First-principles data

In$_2$Au$_7$MnSb$_2$ [I4/mmm] by PBEsol+DMFT (remark: not the ground state) => largest local d moment surviving at long times in the paramagnet 3.889 Bohr magnetons, largest unscreened (instantaneous) d-shell local moment 3.958 Bohr magnetons
Ti6CuSe2 [P-62m] by PBEsol+DMFT => largest local d moment surviving at long times in the paramagnet 0.145 Bohr magnetons, largest unscreened (instantaneous) d-shell local moment 1.664 Bohr magnetons, QP mass enhancement 1.216
CuCaF$_5$ [C2/c] by PBEsol+DMFT (remark: not the ground state) => largest local d moment surviving at long times in the paramagnet 1.801 Bohr magnetons, largest unscreened (instantaneous) d-shell local moment 1.848 Bohr magnetons
NiCuYBaO$_5$ [P4mm], neutral yttrium vacancy defect, 36 atoms per supercell by PBEsol+DMFT => largest local d moment surviving at long times in the paramagnet 0.367 Bohr magnetons, largest unscreened (instantaneous) d-shell local moment 1.349 Bohr magnetons
Fe$_2$RuZr$_3$ [P4/mmm], neutral zirconium vacancy defect (14-fold site), 24 atoms per supercell by PBEsol+DMFT => largest local d moment surviving at long times in the paramagnet 0.346 Bohr magnetons, largest unscreened (instantaneous) d-shell local moment 1.738 Bohr magnetons
Ta3Mo [P21/m], (010) surface, 6.9 Å film by PBEsol+DMFT => largest local d moment surviving at long times in the paramagnet 0.113 Bohr magnetons, largest unscreened (instantaneous) d-shell local moment 1.768 Bohr magnetons, QP mass enhancement 1.029
Al$_4$Mn$_5$Ta [P4/mmm], (110) surface plane, d$_{slab}$ = 8.4 Å by PBEsol+DMFT => largest local d moment surviving at long times in the paramagnet 2.846 Bohr magnetons, largest unscreened (instantaneous) d-shell local moment 3.154 Bohr magnetons
CoIr$_2$Ru [Cm] by PBEsol+DMFT => largest local d moment surviving at long times in the paramagnet 0.570 Bohr magnetons, largest unscreened (instantaneous) d-shell local moment 1.591 Bohr magnetons, QP mass enhancement 1.478
SnNiMn [P6$_3$/mmc], (10$\bar{1}$0) surface plane, d$_{slab}$ = 11.2 Å by PBEsol+DMFT => largest local d moment surviving at long times in the paramagnet 3.695 Bohr magnetons, largest unscreened (instantaneous) d-shell local moment 3.813 Bohr magnetons
chalcopyrite CuBS$_2$, nickel dopant on a copper site, on 1 of 8 sublattice sites by PBEsol+DMFT => largest local d moment surviving at long times in the paramagnet 0.900 Bohr magnetons, largest unscreened (instantaneous) d-shell local moment 1.044 Bohr magnetons
MnNbLaGe$_2$ [I$\bar{4}$m2], (100) surface plane, d$_{slab}$ = 4.0 Å by PBEsol+DMFT => largest local d moment surviving at long times in the paramagnet 2.049 Bohr magnetons, largest unscreened (instantaneous) d-shell local moment 2.760 Bohr magnetons
YNiGa2 [Cmcm] by PBEsol+DMFT => largest local d moment surviving at long times in the paramagnet 0.000 Bohr magnetons, largest unscreened (instantaneous) d-shell local moment 1.008 Bohr magnetons, QP mass enhancement 1.074
spinel VMg$_2$O$_4$ by PBEsol+DMFT => largest local d moment surviving at long times in the paramagnet 0.973 Bohr magnetons, largest unscreened (instantaneous) d-shell local moment 1.525 Bohr magnetons
AgTiZr [P4/nmm], (001) surface plane, d$_{slab}$ = 9.3 Å by PBEsol+DMFT => largest local d moment surviving at long times in the paramagnet 0.205 Bohr magnetons, largest unscreened (instantaneous) d-shell local moment 1.661 Bohr magnetons, QP mass enhancement 1.104
CrW$_2$Se$_4$Te$_2$ [P3m1], bismuth dopant on a selenium site (site 1 of 4), on 1 of 16 sublattice sites by PBEsol+DMFT => largest local d moment surviving at long times in the paramagnet 3.097 Bohr magnetons, largest unscreened (instantaneous) d-shell local moment 3.402 Bohr magnetons
CaLa2RhS2O4 [P-1] by PBEsol+DMFT => largest local d moment surviving at long times in the paramagnet 0.694 Bohr magnetons, largest unscreened (instantaneous) d-shell local moment 1.399 Bohr magnetons